When Os-Al divacancy in Os2Al3 (I4/mmm) is calculated with RPBE (remark: the same calculation in r2SCAN missed its lab check on diffusion in compounds; a lower path may exist; uses lower magnetic states in which it wasn't relaxed), the basal-plane migration energy is 1.43 eV, the E_a for diffusion in the a–b plane, formation energy included, stoichiometric material at 300 °C is 4.44 eV, the migration energy E_m (∥ c) is 3.55 eV and the Q∥c (formation plus migration), stoichiometric crystal at 300 °C is 6.56 eV.
When Ni migration by the interstitial mechanism in WN (Pm-3m) is calculated with optB86b-vdW on r²SCAN geometries (remark: not checked against measurements; a lower path may be missing), the barrier to long-range 3D migration is 5.34 eV and the solution energy at the highest saddle point, relative to bulk Ni is 6.98 eV.
When B migration by the interstitial mechanism in rhombohedral LaAlO3 (R-3c) (path: the lowest for long-range travel within one plane, charge +3) is calculated with r2SCAN meta-GGA (remark: not checked against measurements), the E_m is 1.73 eV.
We ran r2SCAN meta-GGA on N_i diffusion in fcc rhodium (path: the lowest for long-range travel) and found that its E_m is 1.26 eV.
When La_i diffusion in 4H-silicon carbide (path: the lowest for long-range travel within one plane, charge +3) is calculated with GGA-PBEsol (remark: not checked against measurements), the E_m is 2.37 eV, the volume of migration, defined as +∂E_m/∂p is -2.1 Å³, the dE_m/dε for in-plane biaxial strain, (001) plane (ε > 0 in tension) is 17 meV/%, the lowest (signed) strain coefficient of the migration energy among orientations, under uniaxial tension along [100] is -89 meV/% and the (∂E_m/∂ε)_max over orientations, uniaxial stress along [100], tension positive is 197 meV/%.
When La migration by the interstitial mechanism in Si2N2O (Cmc21) (path: the lowest for long-range travel along one line, charge +3) is calculated with r2SCAN meta-GGA (remark: not checked against measurements), the E_m is 1.63 eV, the volume of migration, defined as +∂E_m/∂p is 0.4 Å³, the dE_m/dε for in-plane biaxial strain, (001) plane (ε > 0 in tension) is -35 meV/% and the change in migration barrier per unit tensile strain, uniaxial stress along [100] is 15 meV/%.
When Ni diffusing by the vacancy mechanism in cobalt disilicide (Fm-3m, cubic) (replacing cobalt, with a cobalt-site vacancy as its partner) is calculated with r2SCAN meta-GGA (remark: not checked against measurements; an upper bound; activation energies built on it missed their lab check), the barrier to long-range 3D migration is 2.66 eV and the maximum saddle-point energy of the dopant-moving jumps, with the lowest dopant–vacancy pair as zero is 2.44 eV.
We ran RPBE on Mn migration by the vacancy mechanism in C54 TiSi2 (Fddd) (path: the lowest for long-range travel along one line, on Ti's site, paired with a vacancy of Ti) (remark: not checked against measurements) and found that its E_m is 3.82 eV.
We ran GGA-PBEsol on the Al vacancy on Al/Lu-terminated C15 Al2Lu(110) (ideal bulk truncation, energetically most favorable termination) (remark: the same calculation in r2SCAN missed its lab check on pure metals' adatoms; its lowest form is Al vacancy plus Al on Lu's site plus Lu on Al's site; this ideal face wouldn't be stable in equilibrium) and found that its migration energy along [-110] is 0.87 eV, its Q_∥ (E_f + E_m) for diffusion parallel to [-110], stoichiometric crystal at 300 °C is 1.70 eV and its migration barrier along [-110] relative to the lowest metastable state on the path is 0.80 eV.
When substitutional Si on the V sublattice paired with a single V vacancy in vanadium disilicide (P6_222, hexagonal) is calculated with RPBE (remark: the same calculation in r2SCAN missed its lab check on diffusion in compounds; a lower path may exist; uses lower magnetic states in which it wasn't relaxed), the basal-plane migration energy is 4.24 eV, the E_a for diffusion in the a–b plane, formation energy included, stoichiometric material at 300 °C is 9.05 eV, the migration energy E_m (∥ c) is 4.18 eV and the Q∥c (formation plus migration), stoichiometric crystal at 300 °C is 8.99 eV.
We ran HSE06 on r²SCAN geometries on Co migration by the interstitial mechanism in Ti2CN (I41/amd) (an ordered alloy) (remark: not checked against measurements; a hybrid on so coarse a k-mesh is unreliable in a metal) and found that its migration energy along [100] is 0.95 eV.
When the Sc vacancy on Al-terminated L12 Al3Sc(110) (ideal bulk truncation, energetically most favorable termination) is calculated with GGA-PBEsol (remark: the same calculation in r2SCAN missed its lab check on pure metals' adatoms; a lower path may exist), the migration energy along [001] is 2.01 eV and the Q_∥ (E_f + E_m) for diffusion parallel to [001], stoichiometric crystal at 300 °C is 3.15 eV.
We ran optB86b-vdW on r²SCAN geometries on Ni diffusing by the vacancy mechanism in dititanium nitride (P4_2/mnm, tetragonal) (replacing titanium, with a titanium-site vacancy as its partner) (remark: not checked against measurements; activation energies built on it missed their lab check) and found that its barrier to long-range 3D migration is 2.25 eV and its maximum saddle-point energy of the dopant-moving jumps, with the lowest dopant–vacancy pair as zero is 1.34 eV.
When Zr_i diffusion in boron nitride (F-43m, cubic) (path: the lowest for long-range travel, charge +2) is calculated with GGA-PBEsol (remark: not checked against measurements), the E_m is 3.10 eV, the volume of migration, defined as +∂E_m/∂p is -1.9 Å³, the strain derivative of the migration barrier for biaxial strain in the (001) plane (tensile positive), minimum over orientations is -44 meV/%, the dE_m/dε for in-plane biaxial strain, (001) plane (ε > 0 in tension, max. over orientations) is 165 meV/%, the lowest (signed) strain coefficient of the migration energy among orientations, under uniaxial tension along [110] is -100 meV/% and the (∂E_m/∂ε)_max over orientations, uniaxial stress along [110], tension positive is 116 meV/%.
We ran r2SCAN meta-GGA on the Pt vacancy on Al-terminated fluorite PtAl2(111) (ideal bulk truncation, energetically most favorable termination) (remark: this method missed its lab check on pure metals' adatoms) and found that its activation energy for migration is 2.17 eV and its diffusion activation energy including the defect formation energy, for the stoichiometric crystal at 300 °C is 3.80 eV.
When H_i diffusion in fluorite calcium fluoride (path: the lowest for long-range travel, charge +1) is calculated with HSE06 hybrid DFT (remark: not checked against measurements), the E_m is 0.52 eV, the volume of migration, defined as +∂E_m/∂p is 0.9 Å³, the strain derivative of the migration barrier for biaxial strain in the (001) plane (tensile positive), minimum over orientations is -15 meV/%, the dE_m/dε for in-plane biaxial strain, (001) plane (ε > 0 in tension, max. over orientations) is 10 meV/%, the lowest (signed) strain coefficient of the migration energy among orientations, under uniaxial tension along [110] is -24 meV/% and the (∂E_m/∂ε)_max over orientations, uniaxial stress along [110], tension positive is 17 meV/%.
When paired Zr and Si vacancies in dizirconium silicide (I4/mcm, tetragonal) is calculated with RPBE (remark: the same calculation in r2SCAN missed its lab check on diffusion in compounds; its lowest form is 2 × Si vacancy plus Si on Zr's site), the migration energy E_m (∥ c) is 0.87 eV and the Q∥c (formation plus migration), stoichiometric crystal at 300 °C is 6.15 eV.
We ran RPBE on Ti-vacancy-assisted migration of Ti-site Ta in rock salt titanium nitride (Fm-3m, cubic) (path: the lowest for long-range travel) (remark: not checked against measurements) and found that its E_m is 4.51 eV, its volume of migration, defined as +∂E_m/∂p is 8.1 Å³, its strain derivative of the migration barrier for biaxial strain in the (001) plane (tensile positive), minimum over orientations is -336 meV/%, its dE_m/dε for in-plane biaxial strain, (001) plane (ε > 0 in tension, max. over orientations) is -140 meV/%, its lowest (signed) strain coefficient of the migration energy among orientations, under uniaxial tension along [100] is -137 meV/% and its (∂E_m/∂ε)_max over orientations, uniaxial stress along [100], tension positive is 23 meV/%.
We ran GGA-PBEsol on the Al vacancy on Al-terminated Cmmm Al2Ti(001) (lowest-energy bulk-like termination, cell with a < b) (remark: the same calculation in r2SCAN missed its lab check on pure metals' adatoms; this ideal face wouldn't be stable in equilibrium) and found that its migration energy along [100] is 0.38 eV, its Q_∥ (E_f + E_m) for diffusion parallel to [100], stoichiometric crystal at 300 °C is 0.99 eV, its migration energy perpendicular to [100] is 0.70 eV and its total activation energy of diffusion (E_form + E_mig), direction perpendicular to [100], stoichiometric crystal at 300 °C is 1.32 eV.
When diffusion of the Ni vacancy along the Σ3 (111)[1-10] symmetric tilt grain boundary in fluorite NiSi2 is calculated with r2SCAN meta-GGA (remark: not checked against measurements), the migration energy along [1-10] is 1.82 eV, the migration energy along [11-2] is 1.82 eV, the migration barrier along the easiest direction, referenced to bulk is -0.41 eV and the migration barrier in the easiest direction minus the bulk's, plus the segregation energy is -0.55 eV.
We ran r2SCAN meta-GGA on the Cu vacancy on Al/Cu-terminated D513 Cu2Al3(11-20) (non-reconstructed surface) (remark: this method missed its lab check on pure metals' adatoms; this ideal face wouldn't be stable in equilibrium) and found that its migration energy along [001] is 1.28 eV, its Q_∥ (E_f + E_m) for diffusion parallel to [001], stoichiometric crystal at 300 °C is 1.76 eV, its migration energy perpendicular to [001] is 1.30 eV and its total activation energy of diffusion (E_form + E_mig), direction perpendicular to [001], stoichiometric crystal at 300 °C is 1.78 eV.
When intergranular aluminum vacancy transport in CsCl-type RuAl along the Σ3 (111)[1-10] symmetrical tilt boundary is calculated with r2SCAN meta-GGA (remark: not checked against measurements), the migration energy along [1-10] is 2.07 eV and the migration energy along [11-2] is 2.07 eV.
We ran r2SCAN meta-GGA on Al_ad on Al/Ni-terminated NiAl(211) (CsCl type) (non-reconstructed surface) (remark: this method missed its lab check on pure metals' adatoms) and found that its migration energy along [01-1] is 1.35 eV, its Q_∥ (E_f + E_m) for diffusion parallel to [01-1], stoichiometric crystal at 300 °C is 1.61 eV, its migration energy perpendicular to [01-1] is 0.91 eV and its total activation energy of diffusion (E_form + E_mig), direction perpendicular to [01-1], stoichiometric crystal at 300 °C is 1.17 eV.
We ran r2SCAN meta-GGA on Ag diffusing by the vacancy mechanism in tungsten (Im-3m, cubic) (replacing tungsten, with a tungsten-site vacancy as its partner) (remark: not checked against measurements) and found that its barrier to long-range 3D migration is 1.97 eV, its maximum saddle-point energy of the dopant-moving jumps, with the lowest dopant–vacancy pair as zero is 0.72 eV and its E_b(solute–vacancy), with E_b > 0 for attraction is 0.62 eV.
We ran r2SCAN meta-GGA on Ni-vacancy-assisted migration of Ni-site Au in MnP-type nickel monosilicide (path: the lowest for long-range travel along one line) (remark: not checked against measurements) and found that its E_m is 2.59 eV.
We ran GGA-PBEsol on a missing Si atom in zirconium monosilicide (Cmcm, orthorhombic) (remark: the same calculation in r2SCAN missed its lab check on diffusion in compounds; a lower path may exist) and found that its migration energy along the b axis is 5.14 eV and its activation energy for diffusion along b (formation + migration), stoichiometric crystal at 300 °C is 7.58 eV.
We ran GGA-PBEsol on Ta-vacancy-assisted migration of Ta-site Cu in bcc tantalum (path: the lowest for long-range travel) and found that its E_m is 1.05 eV.
We ran r2SCAN meta-GGA on Zn_i diffusion in diamond cubic silicon (path: the lowest for long-range travel, charge +2) and found that its E_m is 0.35 eV.
When C_i diffusion in alpha-alumina (R-3c, rhombohedral) (path: the lowest for long-range travel, charge -2) is calculated with HSE06 hybrid DFT (remark: not checked against measurements), the E_m is 2.09 eV, the volume of migration, defined as +∂E_m/∂p is 3.4 Å³, the dE_m/dε for in-plane biaxial strain, (001) plane (ε > 0 in tension) is 35 meV/%, the lowest (signed) strain coefficient of the migration energy among orientations, under uniaxial tension along [100] is -84 meV/% and the (∂E_m/∂ε)_max over orientations, uniaxial stress along [100], tension positive is 101 meV/%.
When Al_ads on the Al/Cu-terminated (20-1) surface of CuAl (C2/m) (reconstructed within the 1×1 surface cell to the lowest energy found, bulk cell angle β = 125°) is calculated with GGA-PBEsol (remark: the same calculation in r2SCAN missed its lab check on pure metals' adatoms; this form of the face wouldn't be stable in equilibrium), the migration energy along [0-10] is 0.41 eV, the Q_∥ (E_f + E_m) for diffusion parallel to [0-10], stoichiometric crystal at 300 °C is 0.73 eV, the migration energy perpendicular to [0-10] is 1.01 eV and the total activation energy of diffusion (E_form + E_mig), direction perpendicular to [0-10], stoichiometric crystal at 300 °C is 1.32 eV.
We ran HSE06 hybrid DFT on Br migration by the interstitial mechanism in diamond-cubic Ge (Fd-3m) (path: the lowest for long-range travel, charge +1) and found that its E_m is 1.64 eV.
When interstitial Hf in dihafnium silicide (I4/mcm, tetragonal) is calculated with r2SCAN meta-GGA (remark: this method missed its lab check on diffusion in compounds; a lower path may exist), the basal-plane migration energy is 0.26 eV, the E_a for diffusion in the a–b plane, formation energy included, stoichiometric material at 300 °C is 7.87 eV, the migration energy E_m (∥ c) is 0.59 eV and the Q∥c (formation plus migration), stoichiometric crystal at 300 °C is 8.19 eV.